Simulation summary

HfBr4 adsorbed on Si(100)-(2×1), with one OH and one H on each dimer, and every OH on the same side of the row, coverage 0.85 per nm², intact | r2SCAN+rVV10 | deformation energy of the surface 0.27 eV | deformation energy of the adsorbate 0.50 eV | interaction energy of the deformed adsorbate and surface -1.94 eV | nonlocal dispersion term of the adsorption energy -0.46 eV | zero-point energy change on adsorption 0.01 eV | highest harmonic wavenumber of the adsorbate 257 cm-1
atomic Cl adsorbed on α-cristobalite SiO2(101) with 4.9 Si-CH3 per nm², coverage of 0.61 nm⁻² | r2SCAN+rVV10 (remark: at best metastable, as a reacted form is lower in r2SCAN+rVV10) | deformation energy of the surface 0.18 eV | interaction energy of the deformed adsorbate and surface -0.51 eV | nonlocal dispersion term of the adsorption energy -0.10 eV | zero-point energy change on adsorption 0.01 eV | highest harmonic wavenumber of the adsorbate 161 cm-1